Computed values

harmonic transition-state theory on rev-vdW-DF2 run on CH3NHCH* → CH3NHC* + H* on Mo(110) (remark: this method missed its lab check on barriers) finished: decadic logarithm of the forward rate coefficient in s⁻¹ at 200 °C = 10.5, decadic logarithm of the forward rate coefficient in s⁻¹ at 300 °C = 11.0, decadic logarithm of the forward rate coefficient in s⁻¹ at 400 °C = 11.3, lg(k_rev/s⁻¹) at 300 °C, site-normalised, unit coverages = 5.3
harmonic transition-state theory on RPBE//rev-vdW-DF2 run on the reaction PhEt* + O* → cyclo[C(CHCH3)CHCHCHCHCH]* + OH* on Ru(10-11), PhEt: ethylbenzene finished: log₁₀(k1/s⁻¹), forward step, per site with θ = 1 for each adsorbed reactant, T = 200 °C = -0.7, log₁₀(k1/s⁻¹), forward step, per site with θ = 1 for each adsorbed reactant, T = 300 °C = 1.7, log₁₀(k1/s⁻¹), forward step, per site with θ = 1 for each adsorbed reactant, T = 400 °C = 3.5, lg(k_rev/s⁻¹) at 300 °C, site-normalised, unit coverages = 2.5